According to r²SCAN, YLaSi2O7 [C2, No. 5] (cell parameters taken from YLuSi2O7) has a m_h* (harmonic average over directions) of 1.359 m₀.
At the r²SCAN level, In2GaAl3P6 [P-4m2, No. 115] (-2% (110) biaxial strain) shows a m_h* (harmonic average over directions) of 0.287 m₀, a strain energy per atom of 7.096 meV/atom and an average in-plane stress (tensile positive) of -2.627 GPa.
At the rSCAN level, SrAl2TiO6 [P4/mmm] shows a m_h* (harmonic average over directions) of 0.666 m₀.
According to GGA-PBEsol, Sn4GeSiO8 [P3m1] (remark: doubtful) has a m_h* (harmonic average over directions) of 0.876 m₀.